rhombohedral InTi3S6 in No. 148 / r²SCAN / occupied S 3p band centre relative to E_F: -3.62 eV
triclinic Ag2GeAsSe4 in No. 1 / r²SCAN / occupied As 4s band centre relative to E_F: -10.71 eV / 4p orbital population per As atom (occupied states): 2.8 / 4p orbital population per Se atom (occupied states): 4.5 / occupied Se 4p band centre relative to E_F: -3.15 eV
monoclinic La6AsSe2S3 in No. 12 / r²SCAN+rVV10 / occupied As 4p band centre relative to E_F: -2.64 eV / 4p orbital population per Se atom (occupied states): 4.5 / occupied Se 4p band centre relative to E_F: -4.29 eV / 3p orbital population per S atom (occupied states): 4.5 / occupied S 3p band centre relative to E_F: -4.69 eV
PdInBi3 in C2/m / r²SCAN+rVV10 / occupied Bi 6s band centre relative to E_F: -10.86 eV / 6p orbital population per Bi atom (occupied states): 3.0 / occupied Bi 6p band centre relative to E_F: -3.00 eV
orthorhombic MnSbTe3 in No. 62 / r²SCAN+rVV10 / occupied Te 5s band centre relative to E_F: -11.36 eV / 5p orbital population per Te atom (occupied states): 4.4 / occupied Te 5p band centre relative to E_F: -2.93 eV
Ba3La3MgTe8 in R-3m / r²SCAN+rVV10 / occupied Te 5s band centre relative to E_F: -11.42 eV / 5p orbital population per Te atom (occupied states): 4.9 / occupied Te 5p band centre relative to E_F: -3.11 eV
monoclinic Pr2Fe2Si2C in No. 12 / r²SCAN / occupied C 2p band centre relative to E_F: -3.48 eV
La4PTeS2 in P2/m / r²SCAN+rVV10 / occupied Te 5s band centre relative to E_F: -12.05 eV / 5p orbital population per Te atom (occupied states): 4.3 / occupied Te 5p band centre relative to E_F: -3.77 eV / 3p orbital population per S atom (occupied states): 4.5 / occupied S 3p band centre relative to E_F: -4.49 eV